HSE06 on r2SCAN geometries predicts that a Zn atom (bonded to 4 O at 1.95 to 2.00 Å) in low-density amorphous InGaZnO₄ (4.75 g/cm³) (non-defective cell, melt-quench realization 5) (remark: such values missed their lab check; a learned potential made the glass) has an electric quadrupole interaction constant C_Q(⁶⁷Zn) of 19.1 MHz.